DFT results

wurtzite AlN (space group P63mc), Ge on Al's site next to interstitial H, charge -1, spin 1/2, about Cs symmetry, nucleus: N with 3 Al at 1.85 to 1.87 Å and 1 Ge at 2.10 Å, 2.1 Å from the atom with the most spin; PBEsol on HSE06 geometries (remark: this charge is never the stable one); ¹⁴N isotropic hyperfine coupling constant: 53.3 MHz; ¹⁴N anisotropic hyperfine constant b (A∥ = a + 2b): 5.18 MHz; ¹⁴N nuclear quadrupole coupling constant: 1.22 MHz; local spin population from Voronoi analysis: 0.120 electrons